Simulation summary

[optB88-vdW//rev-vdW-DF2] CH3CH(CH3)OH* → CH3CH(CH2)OH* + H* on Mo(110) precovered with 1.8 CH2CHCHCH2/nm², slab cell with a surface area of 1.12 nm² (remark: the same calculation in rev-vdW-DF2 missed its lab check on clean surfaces' barriers; the layer has a lower arrangement that the search missed; any barrier to entering the layer is left out): energy of the transition state relative to the gas-phase reactant = -0.19 eV
[DD-r2SCAN] α-GaN, Li substituting for Ga adjacent to Mn substituting for Ga (LiGa–MnGa), most stable geometry for each charge state (remark: not checked against measurements): lowest principal value of the elastic dipole (positive if it expands the crystal) (charge -2, Fermi level at the valence band top) = 1.6 eV, middle principal value of the elastic dipole (positive if it expands the crystal) (charge -2, Fermi level at the valence band top) = 4.9 eV, highest principal value of the elastic dipole (positive if it expands the crystal) (charge -2, Fermi level at the valence band top) = 7.6 eV
[r²SCAN] amorphous Ga-Zn oxide (Ga:Zn = 1:2), O atom (bonded to 3 Ga; 3.01 Å from the defect) at an O vacancy (charge +2; the missing O was bonded to 2 Ga and 2 Zn; nearest metals Zn at 2.1 Å, Ga at 2.5 Å, Ga at 2.6 Å, Ga at 2.6 Å and Zn at 2.7 Å) (remark: such values missed their lab check; a learned potential made the glass): quadrupole coupling C_Q of ¹⁷O = -5.29 MHz, field-gradient asymmetry η = 0.84
[BEEF-vdW on rev-vdW-DF2 geometries] bare Co(0001), ordered monolayer of the alkyne C12H5F17 (R-C≡CH → RCC* + ½ H2, R = 1H,1H,2H,2H-perfluorodecyl), 2.72 molecules per nm², 1 per cell (remark: this kind of calculation missed its lab check; such changes were mostly too negative): change in work function on coating = 0.48 eV
[HSE06 on r2SCAN geometries] non-crystalline In-Zn oxide of metal composition In:Zn = 1:3, O atom (bonded to 4 Zn; 2.82 Å from the defect) at interstitial H (charge -1; as a hydroxyl; nearest metals Zn at 2.3 Å, Zn at 2.4 Å, Zn at 2.4 Å, In at 2.7 Å and Zn at 2.8 Å) (remark: such values missed their lab check; a learned potential made the glass; it may ionize in a larger cell; metals trap two of the electrons, and in HSE06 such forms are almost never as stable as charge +1; includes a lasting rearrangement of the glass): quadrupole coupling C_Q of ¹⁷O = 1.19 MHz
[PBEsol ΔSCF on r2SCAN+rVV10 geometries] bare monoclinic HfO2(-111), N atom (bonded to 2 C and Zr, and to Hf of the surface; N-C 1.46 to 1.48 Å, N-Zr 2.37 Å, N-surface Hf 2.37 Å) of intact adsorbed ZrCp(NMe2)3, coverage 0.76 per nm² (remark: not checked against measurements): core-level N 1s binding-energy shift (relative to N bonded to 2 C and Zr in gaseous ZrCp(NMe2)3, a mean over 3 such atoms) = 0.36 eV
[r2SCAN+rVV10] hydroxylated β-Ga2O3(010) (5.8 terminal + 5.8 bridging OH per nm²) with adsorbed C2H6, coverage 0.73 × 10¹⁴ cm⁻², molecular state: shortest nonbonded distance from adsorbate H to surface Ga = 3.06 Å, largest change in C-H bond length on adsorption = 0.005 Å, largest change in C-C bond length on adsorption = 0.001 Å
[r2SCAN molecular dynamics] free sheet of graphene, one impact of a neutral 25 eV Ar atom, incident along the normal, on a line that passes 0.76 Å from C at the top and 0.86 Å from C at the top, slab at 0 K, depths below the host's highest atom, negative above it (remark: one trajectory, not a mean): kinetic energy of the slab (at 74.2 fs) = 12.76 eV, kinetic energy of the slab (at 99.3 fs) = 11.83 eV, kinetic energy of the slab (at 140.9 fs) = 13.51 eV
[ωB97M-V/SMD//B3LYP-D4] attack of HF2⁻, accompanied by NH4⁺, that cleaves the Si–Ge bond of SiH(OH)2-GeH3 (a molecular model of SiGe) in water, 1 M pre-complexed etchant, +3 explicit H2O, associative route (remark: this method missed its lab check): Gibbs energy of the reactant complex relative to the separated reactants (25 °C) = 20.5 kJ/mol, Gibbs energy of the first transition state relative to the separated reactants (Si-F forms, 25 °C) = 52.6 kJ/mol, Gibbs energy of the first intermediate relative to the separated reactants (adduct, 25 °C) = 29.3 kJ/mol, Gibbs energy of the second transition state relative to the separated reactants (Si-Ge breaks, 25 °C) = 46.7 kJ/mol, Gibbs energy of the second intermediate relative to the separated reactants (with the bond broken and a new group on the center, 25 °C) = 20.6 kJ/mol, Gibbs energy of the product complex relative to the separated reactants (25 °C) = -97.2 kJ/mol
[HSE06 ΔSCF on r2SCAN geometries] amorphous In-Ga oxide (In:Ga = 2:1), In atom (with a share of the trapped electrons; neighbours O at 2.13, 2.16, 2.19, 2.35 and 2.37 Å; nearest metal In at 3.14 Å; 1.92 Å from the defect) at an O vacancy (charge 0; the missing O was bonded to 4 In; nearest metals In at 1.7 Å, In at 1.9 Å, In at 2.3 Å, In at 2.4 Å and Ga at 3.5 Å) (remark: not checked against measurements; a learned potential made the glass; it may ionize in a larger cell): core-level In 3d binding-energy shift (relative to its element's mean in the defect-free film) = -0.52 eV
[HSE06] InGaZnO4 (space group P2/m), N substituting for O adjacent to a Zn-on-Ga antisite defect (NO–ZnGa), no cation disorder, O site with first shell of 2 Ga + 2 Zn at mean distance 2.03 Å, net spin moment 1 μB in charge state -1 and 0 μB in charge state -2 (remark: the pair isn't bound at some charges): transition level above valence band (-1/-2) = 2.64 eV, transition level below conduction band (-1/-2) = 0.38 eV
[r2SCAN + T-matrix and Boltzmann transport] wurtzite AlN (space group P63mc), interstitial Ti, charge +2, 2 unpaired electrons, no free-carrier scattering, averaged over directions (remark: this method missed its lab check on dopants that give free carriers; the defect's scattering is probably a little low; leaves out scattering by the defect's spin or reorientation): threshold defect concentration (lowering the lattice thermal conductivity at 300 K by 10%) = 5.1e+18 cm⁻³, threshold defect concentration (lowering the lattice thermal conductivity at 300 K by 50%) = 7.1e+19 cm⁻³
[GGA-PBEsol] Bi cluster with 3 atoms on Rh(111), most stable structure located, not reacted with the substrate (remark: the same calculation in r2SCAN+rVV10 missed its lab check): binding energy per atom against isolated adatoms (positive if bound) = 0.00 eV, energy to detach one atom as an isolated adatom = -0.03 eV, binding energy per atom against free atoms (positive if bound) = 4.65 eV
[rev-vdW-DF2] bare WC(0001), ending in W, ordered monolayer of the carboxylic acid C7H6O2 (R-COOH → RCOO* + ½ H2, R = phenyl), grafting density 3.9 molecules/nm², 2 per simulation cell (remark: this kind of calculation missed its lab check; a carboxylate has bent over, and binds through its carbon too; a ring has leant over, and binds through its carbons): monolayer thickness (from the uncoated surface's top atom to the molecules', not counting H) = 5.3 Å
[PBE0-D3(BJ)/SMD//B3LYP-D4] the aqueous cleavage of the Ge-Si bond of GeH2(SiH3)-SiH3 (a cluster model of SiGe) by OH⁻, no further explicit waters, etchant at 1 mol/L, direct path with no adduct (remark: this method missed its lab check; with so few waters the separated reactants lie too high, so the etchant seems too reactive): Gibbs energy of the reactant complex relative to the separated reactants (25 °C) = 17.2 kJ/mol, Gibbs energy of the intermediate relative to the separated reactants (with the bond broken and a new group on the center, 25 °C) = 50.6 kJ/mol, Gibbs energy of the second transition state relative to the separated reactants (H transfer, 25 °C) = 71.0 kJ/mol, Gibbs energy of the product complex relative to the separated reactants (25 °C) = 24.6 kJ/mol
[r²SCAN] As-site-doped AlAs (F-43m) with 6.8×10²⁰ Ge atoms per cm³ (3.12% of that sublattice), neutral dopants in a periodic supercell, undoped r2SCAN lattice parameters, without SOC (remark: the same calculation in HSE06 missed its lab check): calculated change in the band gap (undoped host with as many holes in jellium) = 0.025 eV, optical effective mass (undoped host with as many holes in jellium) = 0.554 m_e, unscreened plasma energy (undoped host with as many holes in jellium) = 1.30 eV